Formula, Symmetry, Functional, Remark, Result
MoVTi2, Fm-3m, r2SCAN, -, magnetic moment 0.82 μB per atom
TiAuZn2, F-43m, r2SCAN, -, elastic constant (C11) 141 GPa; elastic constant (C12) 133 GPa; elastic constant (C44) 68.9 GPa
NaKN, C2/m, r2SCAN+rVV10, -, states at the Fermi level per eV per atom of its element (N 2p) 0.37
PbSr2Te3, Immm, r2SCAN+rVV10, -, energy above hull 14 meV/atom; cohesive energy 3.93 eV/atom; density 5.85 g/cm³; formation energy with spin-orbit coupling -1.469 eV/atom
YbNiIn4, Cmcm, r2SCAN, -, permittivity at 633 nm (ε1) -9.0; permittivity at 633 nm (ε2) 27
PaAuTlTe4, P21/m, r2SCAN+rVV10, -, states at the Fermi level per eV per atom of its element (Te 5p) 0.076
Rb2LiGaSb2, Ibam, r2SCAN+rVV10, -, mean Bader basin volume (Rb) 31.2 Å³; mean Bader basin volume (Li) 4.3 Å³; mean Bader basin volume (Ga) 19.6 Å³; mean Bader basin volume (Sb) 52.2 Å³
Mg2Pd3Sn2, R3m, r2SCAN, -, volume 18.4 Å³ per atom
ZrU2K2S6, C2/m, r2SCAN+rVV10, -, quadrupole coupling size (Zr) 4.37 MHz; highest NQR line (Zr) 1.25 MHz
SrTaO2N, Cc, r2SCAN, -, electron mass (along b) 0.57 m_e; electron mass (along c) 0.58 m_e; electron mass (along a) 2.0 m_e
orthorhombic M-type Fe12LaO19, -, r2SCAN+U, -, nearest neighbours (Fe–O) 1.87 Å; nearest neighbours (La–O) 2.59 Å
Cu3Na2CsAs2, R-3m, r2SCAN, -, calculated least direct gap 0.56 eV
Ga3Pd2Ca4, C2/m, r2SCAN, -, nearest neighbours (Pd–Ga) 2.59 Å; nearest neighbours (Ca–Pd) 2.91 Å
Ta6TlCs2Cl18, R-3, r2SCAN+rVV10, -, field gradient Vzz (Ta) -31.3 ×10²¹ V/m²; field gradient's asymmetry (Ta) 0.01; quadrupole coupling size (Ta) 2398 MHz; highest NQR line (Ta) 514 MHz
AuInI4, I-4, r2SCAN+rVV10 shifted to the HSE06 gap, -, refractive index at 589 nm (across c) 2.47; refractive index at 589 nm (along c) 2.49
CrBa2O5, C2/m, r2SCAN, elastically unstable, elastic constant (C11) 72.2 GPa; elastic constant (C12) 37.0 GPa; elastic constant (C13) 12.3 GPa; elastic constant (C22) 71.7 GPa; elastic constant (C23) 15.9 GPa; elastic constant (C33) 44.3 GPa